Relaxed structures from a DFT study of interstitial O at the B core of the 90° Shockley partial in BAs (F-43m)

They can include metastable forms and reference structures, such as a clean host or a free molecule. Learned potentials proposed many of the starting structures, and made any amorphous part.

The defect in the dipole's cell (As288B288O, charge +2), relaxed in r2SCAN:
577
Lattice="16.5858 -16.6472 0.0114 18.557 16.6472 -0.0169 0 0 13.5337" pbc="T T T"
As 17.304 -14.199 0.024
B 19.218 -13.489 0.025
As 13.277 -11.438 0.016
As 19.137 -11.417 0.017
B 15.229 -10.735 0.017
B 21.057 -10.702 0.015
As 9.281 -8.668 0.015
As 15.199 -8.653 0.014
As 21.033 -8.648 0.01
B 11.256 -7.961 0.004
B 17.157 -7.965 0.013
As 17.181 -5.889 0.013
As 22.987 -5.924 0.005
B 24.932 -5.271 0.021
B 7.262 -5.162 0.005
B 13.272 -5.176 0.012
B 19.145 -5.205 0.011
As 24.965 -3.217 0.03
As 13.362 -3.09 0.017
As 19.232 -3.129 0.011
B 21.203 -2.454 0.002
B 3.201 -2.424 0.02
B 15.375 -2.415 0.015
As 15.609 -0.34 0.034
B 0.948 0.359 0.036
B 6.75 0.404 0.031
B 17.585 0.352 0.012
As 17.81 2.426 0.013
As 29.987 2.379 0.015
As 12.083 2.553 0.037
B 25.824 3.017 0.035
B 19.795 3.119 0.008
B 31.926 3.131 0.009
B 14.019 3.176 0.017
As 25.849 5.14 0.015
As 14.086 5.226 0.013
As 19.898 5.197 0.007
B 16.029 5.902 0.008
B 21.878 5.879 0.009
B 27.837 5.853 0.003
As 10.251 7.97 -0.003
As 16.055 7.963 0.007
As 21.909 7.968 0.005
B 12.192 8.629 0.016
B 17.996 8.66 0.003
B 23.878 8.661 0.009
As 12.18 10.67 0.032
As 17.972 10.732 0
As 23.86 10.763 0
B 14.101 11.369 -0.004
B 19.91 11.434 -0.001
As 19.824 13.511 -0.003
B 15.933 14.179 -0.009
B 26.903 -2.589 0.108
As 2.936 -0.334 0.071
B 11.622 0.57 0.311
As 27.209 -0.592 0.411
B 9.964 0.56 1.048
As 29.48 -0.559 1.542
As 10.318 -3.008 1.603
As 9.33 2.54 1.552
As 14.392 -14.211 1.71
B 16.318 -13.496 1.712
As 16.224 -11.424 1.708
As 22.033 -11.396 1.692
B 12.25 -10.778 1.707
B 18.161 -10.728 1.707
As 12.235 -8.667 1.701
As 18.131 -8.657 1.703
As 23.93 -8.656 1.683
B 8.291 -7.957 1.708
B 14.21 -7.967 1.707
B 20.074 -7.964 1.703
B 25.874 -8.014 1.699
As 25.872 -5.983 1.707
As 14.235 -5.874 1.709
As 20.096 -5.899 1.701
As 8.293 -5.829 1.695
B 16.218 -5.195 1.707
B 22.046 -5.227 1.699
B 10.286 -5.126 1.655
As 22.117 -3.158 1.699
As 4.238 -3.093 1.71
As 16.308 -3.115 1.712
B 29.695 -2.586 1.695
B 24.067 -2.498 1.715
B 6.201 -2.356 1.719
B 12.401 -2.355 1.688
B 18.297 -2.428 1.703
As 18.503 -0.353 1.695
As 24.243 -0.411 1.682
B 20.5 0.34 1.669
B 33.209 0.35 1.684
B 14.715 0.365 1.731
As 14.916 2.441 1.709
As 20.755 2.412 1.691
As 3.627 2.461 1.7
B 28.863 2.986 1.702
B 16.877 3.126 1.705
B 22.787 3.077 1.693
B 5.514 3.192 1.682
B 11.187 3.298 1.697
As 28.823 5.127 1.694
As 16.973 5.199 1.7
As 22.863 5.171 1.696
As 11.208 5.304 1.701
B 24.861 5.839 1.716
B 13.147 5.929 1.703
B 18.934 5.892 1.698
B 7.362 5.956 1.651
As 13.159 7.967 1.708
As 18.968 7.97 1.696
As 24.879 7.962 1.701
B 15.091 8.653 1.698
B 20.926 8.666 1.695
As 15.069 10.708 1.697
As 20.908 10.752 1.692
B 16.99 11.418 1.691
B 22.863 11.463 1.692
As 16.909 13.486 1.685
B 18.818 14.202 1.687
As 18.59 16.293 1.697
B 27.802 -5.327 1.755
As 27.795 -3.298 1.798
As 6.031 -0.254 1.841
As 12.749 -0.282 1.777
B 3.95 0.383 1.752
As 26.738 2.316 1.775
B 26.195 0.282 1.94
As 9.87 -0.233 3.063
B 9.41 -2.298 3.3
As 32.254 -0.383 3.338
B 23.313 0.302 3.345
B 30.218 0.311 3.313
B 8.351 3.271 3.266
As 8.329 5.295 3.325
As 17.317 -14.199 3.399
B 19.23 -13.488 3.4
As 13.272 -11.445 3.395
As 19.141 -11.421 3.395
B 15.226 -10.74 3.396
B 21.064 -10.724 3.39
As 9.279 -8.674 3.398
As 15.199 -8.659 3.395
As 21.033 -8.665 3.39
B 11.25 -7.95 3.388
B 17.157 -7.968 3.394
B 22.968 -7.992 3.381
As 17.184 -5.893 3.394
As 22.973 -5.949 3.389
As 11.262 -5.831 3.373
B 24.914 -5.326 3.393
B 13.258 -5.159 3.4
B 19.145 -5.205 3.392
B 7.309 -5.103 3.395
As 24.93 -3.305 3.398
As 30.632 -3.213 3.406
As 13.323 -3.064 3.411
As 19.233 -3.133 3.39
As 7.297 -2.963 3.387
B 21.195 -2.451 3.387
B 3.191 -2.427 3.393
B 15.354 -2.407 3.407
As 21.366 -0.372 3.371
As 2.959 -0.334 3.401
As 15.576 -0.334 3.441
B 0.978 0.362 3.383
B 17.584 0.352 3.41
As 17.812 2.426 3.394
As 23.722 2.365 3.413
As 29.954 2.387 3.375
As 12.041 2.481 3.384
As 6.463 2.558 3.392
B 13.989 3.141 3.397
B 19.802 3.116 3.386
B 31.911 3.121 3.375
As 25.843 5.133 3.433
As 14.071 5.207 3.393
As 19.901 5.197 3.387
B 27.836 5.844 3.395
B 16.019 5.889 3.391
B 21.884 5.881 3.386
B 10.251 5.961 3.384
As 10.251 7.987 3.392
As 16.05 7.954 3.388
As 21.917 7.976 3.384
B 12.194 8.631 3.403
B 17.991 8.655 3.387
B 23.891 8.679 3.388
As 12.186 10.664 3.422
As 17.969 10.728 3.383
As 23.886 10.793 3.381
B 14.098 11.379 3.395
B 19.906 11.43 3.381
As 19.819 13.507 3.375
B 15.927 14.18 3.373
B 26.825 -2.6 3.507
B 11.814 0.394 3.459
B 25.814 3.01 3.476
B 6.924 0.564 3.678
As 26.514 -0.596 3.812
B 8.57 0.551 4.422
As 24.23 -0.57 4.929
As 9.194 2.515 4.946
As 10.299 -2.999 5.049
B 33.195 0.348 5.035
B 7.368 5.942 5.041
As 18.595 16.294 5.041
As 14.376 -14.214 5.083
B 16.308 -13.502 5.086
As 16.219 -11.428 5.087
As 22.028 -11.387 5.09
B 12.274 -10.747 5.088
B 18.156 -10.732 5.085
As 12.25 -8.651 5.079
As 18.126 -8.661 5.085
As 23.934 -8.661 5.072
B 8.288 -7.96 5.09
B 14.219 -7.959 5.085
B 20.068 -7.972 5.08
B 25.872 -7.998 5.093
As 25.872 -5.965 5.099
As 14.243 -5.873 5.083
As 20.086 -5.912 5.083
As 8.291 -5.835 5.084
B 22.032 -5.251 5.08
B 27.806 -5.313 5.125
B 16.224 -5.195 5.085
B 10.277 -5.123 5.07
As 22.087 -3.199 5.08
As 4.214 -3.113 5.079
As 16.32 -3.118 5.085
B 24.025 -2.585 5.075
B 29.655 -2.509 5.086
B 6.156 -2.362 5.074
B 18.306 -2.427 5.082
B 12.354 -2.348 5.125
As 18.519 -0.352 5.087
As 29.47 -0.413 5.054
As 5.787 -0.277 5.148
B 20.492 0.345 5.069
B 3.827 0.378 5.107
B 14.607 0.371 5.147
As 14.901 2.44 5.094
As 20.744 2.419 5.082
As 3.62 2.468 5.082
B 16.873 3.122 5.085
B 22.757 3.098 5.083
B 28.946 3.089 5.095
B 5.511 3.215 5.086
B 11.135 3.171 5.07
As 11.179 5.23 5.07
As 16.971 5.197 5.082
As 22.853 5.184 5.083
As 28.873 5.18 5.082
B 13.125 5.895 5.085
B 18.934 5.887 5.079
B 24.847 5.861 5.1
As 13.147 7.945 5.09
As 18.967 7.965 5.077
As 24.873 7.972 5.085
B 15.085 8.634 5.08
B 20.924 8.658 5.077
As 15.07 10.689 5.077
As 20.902 10.743 5.072
B 16.987 11.415 5.073
B 22.854 11.449 5.071
As 16.911 13.488 5.066
B 18.822 14.202 5.064
As 27.794 -3.28 5.16
As 12.531 -0.262 5.248
As 26.982 2.349 5.165
B 27.524 0.305 5.328
As 8.667 -0.265 6.454
B 9.142 -2.332 6.68
As 21.442 -0.381 6.729
As 32.342 -0.376 6.742
B 23.491 0.303 6.701
B 30.403 0.305 6.713
As 23.759 2.374 6.745
B 8.347 3.232 6.683
As 8.321 5.267 6.728
As 17.301 -14.199 6.778
B 19.212 -13.486 6.774
As 13.278 -11.438 6.782
As 19.134 -11.415 6.775
B 15.229 -10.735 6.782
B 21.053 -10.696 6.768
As 9.281 -8.669 6.783
As 15.199 -8.653 6.779
As 21.032 -8.645 6.773
B 11.256 -7.961 6.768
B 17.158 -7.965 6.779
B 22.975 -7.978 6.766
As 11.278 -5.854 6.75
As 17.182 -5.889 6.779
As 22.988 -5.926 6.775
B 24.932 -5.27 6.789
B 7.256 -5.164 6.775
B 13.273 -5.177 6.774
B 19.145 -5.205 6.776
As 24.965 -3.216 6.798
As 30.635 -3.228 6.761
As 7.18 -3.067 6.765
As 13.366 -3.092 6.772
As 19.233 -3.129 6.776
B 21.204 -2.454 6.769
B 3.192 -2.427 6.778
B 15.38 -2.415 6.774
As 2.908 -0.338 6.785
As 15.624 -0.34 6.777
B 0.934 0.357 6.771
B 6.708 0.401 6.83
B 17.594 0.352 6.764
As 17.813 2.426 6.774
As 29.987 2.378 6.781
As 6.473 2.498 6.772
As 12.08 2.549 6.796
B 25.824 3.017 6.802
B 19.797 3.119 6.772
B 31.926 3.131 6.774
B 14.016 3.177 6.78
As 25.849 5.139 6.782
As 14.085 5.226 6.778
As 19.898 5.196 6.773
B 10.25 5.931 6.761
B 16.027 5.902 6.774
B 21.878 5.878 6.775
B 27.837 5.852 6.771
As 10.25 7.966 6.765
As 16.054 7.962 6.773
As 21.908 7.966 6.772
B 12.19 8.628 6.784
B 17.994 8.659 6.769
B 23.876 8.659 6.775
As 12.18 10.669 6.799
As 17.97 10.73 6.766
As 23.856 10.759 6.767
B 14.101 11.369 6.762
B 19.907 11.431 6.764
As 19.818 13.507 6.76
B 15.933 14.178 6.756
B 26.904 -2.588 6.876
B 11.648 0.563 7.061
As 27.21 -0.591 7.18
B 10.004 0.539 7.789
As 29.483 -0.56 8.309
As 9.33 2.506 8.32
As 22.014 -11.378 8.449
B 10.29 -5.128 8.416
As 10.331 -3.013 8.353
B 12.425 -2.353 8.444
As 24.242 -0.411 8.45
B 20.499 0.34 8.434
B 33.211 0.349 8.446
B 5.473 3.22 8.431
B 7.356 5.938 8.42
As 14.391 -14.212 8.474
B 16.317 -13.497 8.474
As 16.224 -11.425 8.472
B 12.251 -10.778 8.473
B 18.16 -10.728 8.47
As 12.236 -8.666 8.466
As 18.13 -8.656 8.469
As 23.93 -8.666 8.454
B 8.291 -7.954 8.476
B 14.211 -7.967 8.473
B 20.073 -7.964 8.467
B 25.872 -8.018 8.467
As 25.871 -5.986 8.475
As 14.235 -5.874 8.473
As 20.095 -5.898 8.468
As 8.293 -5.823 8.462
B 27.801 -5.33 8.521
B 16.218 -5.194 8.473
B 22.045 -5.227 8.466
As 22.116 -3.157 8.466
As 4.216 -3.109 8.477
As 16.309 -3.113 8.475
B 29.696 -2.587 8.462
B 24.066 -2.498 8.482
B 6.165 -2.361 8.477
B 18.297 -2.427 8.468
As 18.503 -0.352 8.457
As 5.804 -0.28 8.509
As 12.831 -0.282 8.502
B 3.829 0.376 8.47
B 14.769 0.37 8.474
As 26.738 2.316 8.542
As 14.93 2.446 8.467
As 20.755 2.413 8.457
As 3.594 2.467 8.454
B 28.864 2.986 8.47
B 16.885 3.129 8.468
B 22.787 3.077 8.459
B 11.187 3.281 8.466
As 28.824 5.126 8.461
As 16.977 5.201 8.465
As 22.863 5.172 8.463
As 11.206 5.291 8.467
B 24.861 5.839 8.483
B 13.146 5.925 8.47
B 18.936 5.892 8.464
As 13.157 7.963 8.474
As 18.968 7.969 8.462
As 24.879 7.964 8.468
B 15.09 8.651 8.465
B 20.924 8.663 8.461
As 15.068 10.707 8.463
As 20.902 10.746 8.458
B 16.989 11.416 8.458
B 22.854 11.453 8.458
As 16.907 13.485 8.45
B 18.817 14.201 8.452
As 18.591 16.293 8.453
As 27.796 -3.3 8.565
B 26.195 0.282 8.708
As 10.12 -0.275 9.816
B 8.331 3.195 10.037
B 22.966 -7.995 10.147
As 11.265 -5.831 10.137
As 7.307 -2.919 10.147
B 9.476 -2.303 10.067
As 21.361 -0.371 10.139
As 32.262 -0.384 10.107
B 23.31 0.303 10.112
B 30.224 0.31 10.081
As 29.956 2.386 10.142
As 12.075 2.481 10.146
As 6.38 2.603 10.14
B 31.914 3.12 10.142
As 8.317 5.257 10.095
B 10.245 5.939 10.149
As 17.968 10.728 10.15
As 23.887 10.8 10.146
B 19.904 11.428 10.148
As 19.812 13.505 10.144
B 15.929 14.179 10.141
As 17.306 -14.199 10.168
B 19.217 -13.488 10.167
As 13.273 -11.445 10.163
As 19.134 -11.42 10.162
B 15.227 -10.741 10.163
B 21.056 -10.719 10.157
As 9.28 -8.673 10.164
As 15.199 -8.658 10.162
As 21.029 -8.662 10.158
B 17.157 -7.968 10.162
B 11.251 -7.95 10.154
As 22.972 -5.95 10.155
As 17.182 -5.892 10.161
B 24.913 -5.327 10.16
B 13.261 -5.159 10.166
B 19.144 -5.205 10.16
B 7.312 -5.082 10.157
As 24.929 -3.305 10.165
As 30.633 -3.214 10.173
As 13.331 -3.063 10.175
As 19.23 -3.131 10.158
B 21.193 -2.45 10.154
B 3.181 -2.43 10.162
B 15.36 -2.405 10.172
As 2.921 -0.336 10.171
As 15.589 -0.332 10.207
B 0.958 0.36 10.155
B 11.984 0.388 10.201
B 17.591 0.353 10.178
As 17.815 2.427 10.161
As 23.721 2.365 10.181
B 25.814 3.011 10.243
B 14.01 3.148 10.161
B 19.803 3.117 10.153
As 25.844 5.134 10.199
As 14.081 5.211 10.158
As 19.903 5.198 10.153
B 27.837 5.845 10.161
B 16.026 5.893 10.156
B 21.885 5.882 10.153
As 10.244 7.975 10.157
As 16.052 7.956 10.155
As 21.918 7.978 10.151
B 12.191 8.623 10.17
B 17.993 8.655 10.153
B 23.893 8.682 10.155
As 12.183 10.66 10.188
B 14.097 11.376 10.162
B 26.825 -2.601 10.273
B 6.508 0.534 10.279
O 7.844 0.28 10.405
As 26.514 -0.596 10.579
B 8.923 0.494 11.254
As 24.229 -0.57 11.696
As 9.245 2.542 11.732
As 23.932 -8.663 11.836
As 12.251 -8.65 11.847
As 8.293 -5.827 11.847
B 22.031 -5.251 11.846
B 10.285 -5.129 11.839
As 22.085 -3.198 11.846
As 4.21 -3.116 11.846
As 10.322 -3.011 11.822
B 24.024 -2.585 11.842
B 6.152 -2.36 11.841
As 29.471 -0.414 11.821
B 20.488 0.346 11.841
B 33.201 0.348 11.812
B 11.17 3.184 11.833
As 11.193 5.239 11.835
As 16.974 5.198 11.85
As 28.874 5.18 11.849
B 7.364 5.934 11.805
B 18.936 5.888 11.847
As 18.968 7.966 11.844
B 15.089 8.636 11.846
B 20.925 8.659 11.844
As 15.071 10.691 11.844
As 20.902 10.743 11.839
B 16.989 11.416 11.841
B 22.854 11.447 11.838
As 16.912 13.489 11.835
B 18.824 14.202 11.836
As 18.603 16.294 11.826
As 14.376 -14.214 11.855
B 16.309 -13.503 11.86
As 16.219 -11.429 11.858
As 22.017 -11.377 11.862
B 12.275 -10.746 11.855
B 18.157 -10.734 11.857
As 18.126 -8.662 11.854
B 8.289 -7.957 11.854
B 14.219 -7.958 11.853
B 20.067 -7.974 11.851
B 25.871 -8.003 11.857
As 25.871 -5.967 11.864
As 14.242 -5.871 11.852
As 20.085 -5.912 11.851
B 27.806 -5.315 11.891
B 16.223 -5.193 11.854
As 27.794 -3.281 11.927
As 16.318 -3.116 11.856
B 29.655 -2.511 11.853
B 12.372 -2.351 11.895
B 18.304 -2.426 11.852
As 18.513 -0.351 11.861
B 3.767 0.378 11.901
B 14.628 0.371 11.927
As 26.983 2.349 11.931
As 14.909 2.442 11.865
As 20.742 2.419 11.851
As 3.598 2.471 11.858
B 16.877 3.123 11.854
B 22.756 3.099 11.851
B 28.947 3.089 11.861
B 5.488 3.224 11.86
As 22.853 5.186 11.85
B 13.136 5.9 11.85
B 24.848 5.863 11.866
As 13.151 7.948 11.856
As 24.874 7.974 11.851
As 5.692 -0.291 11.957
As 12.571 -0.265 12.027
B 27.525 0.305 12.094
As 8.715 -0.272 13.237
B 9.164 -2.341 13.448
B 8.358 3.245 13.444
B 22.974 -7.976 13.531
As 11.278 -5.854 13.523
As 30.635 -3.228 13.528
As 7.191 -3.062 13.53
As 21.442 -0.381 13.497
As 32.341 -0.375 13.514
B 23.491 0.303 13.468
B 30.402 0.305 13.482
As 23.759 2.374 13.512
As 6.486 2.499 13.525
As 8.323 5.28 13.493
B 10.255 5.934 13.524
